Computed values

formula, space group, method, result
Co3O8Te, "P1, #1", r2SCAN+U, effective mass of holes at an angle of 10° to [110] 2.9 m0; effective mass of holes at an angle of 2° to [1−11] 9.7 m0; effective mass of holes at an angle of 13° to [1−1−1] 11 m0
Tl3Nd2DyTe6, C2/m, r2SCAN+rVV10, "hole effective mass mh* normal to the (001) plane 0.18 m0; mh* (∥ b) 0.25 m0; a-axis hole mass mh,a 0.25 m0"
CdMgTe2, "Pm, #6", r2SCAN+rVV10, hole effective mass at 9° from the c axis 0.33 m0; mh* (∥ b) 1.2 m0; m* of holes at 9° from the normal to (100) 2.0 m0
CeRbScSe5, "Cmcm, #63", r2SCAN+rVV10, "mh* along c 0.57 m0; mh* (∥ b) 0.61 m0; a-axis hole mass mh,a 2.3 m0"
CrO6Sr2Zr, "I4/m, #87", r2SCAN+U, ab-plane hole mass 6.5 m0; mh* along c 3.2 m0
AlBa3Bi3, "Cmce, #64", r2SCAN+rVV10, "mh* along c 0.27 m0; mh* (∥ b) 0.96 m0; a-axis hole mass mh,a 1.4 m0"
InPS4, "C222_1, #20", r2SCAN+rVV10, "mh* (∥ b) 0.93 m0; mh* along c 1.2 m0; a-axis hole mass mh,a 1.3 m0"
Nb2Pt3S8, "Pbam, #55", DFT-r2SCAN, "mh* along c 0.92 m0; a-axis hole mass mh,a 1.3 m0; mh* (∥ b) 2.4 m0"
Cu2MgSe2, "R-3m, #166", DFT-r2SCAN, ab-plane hole mass 1.0 m0; mh* along c 0.52 m0
Cr2O9Sr3Zr, "C2, #5", r2SCAN+U, mh* (∥ b) 1.8 m0; effective mass of holes at an angle of 14° to [10−1] 11 m0
InPuO4, Cmmm, DFT-r2SCAN, "mh* along c 1.1 m0; mh* (∥ b) 3.2 m0; a-axis hole mass mh,a 3.3 m0"
AgK3Se8Sn3, "P4/nbm, #125", r2SCAN+rVV10, ab-plane hole mass 2.1 m0; mh* along c 15 m0
Br2CuFeI2, "P1, #1", r2SCAN+U+rVV10, effective mass of holes at an angle of 23° to [111] 3.1 m0; effective mass of holes at an angle of 19° to [1−10] 4.8 m0; effective mass of holes at an angle of 9° to [11−1] 6.5 m0
Bi2HfO6Sr, "R3, #146", DFT-r2SCAN, ab-plane hole mass 4.8 m0; mh* along c 15 m0
Gd2O5Zr, "Cmcm, #63", DFT-r2SCAN, "mh* along c 1.4 m0; a-axis hole mass mh,a 3.2 m0; mh* (∥ b) 4.2 m0"
NbRbS3, "Cmc2_1, #36", r2SCAN+rVV10, "a-axis hole mass mh,a 1.1 m0; mh* (∥ b) 1.3 m0; mh* along c 3.9 m0"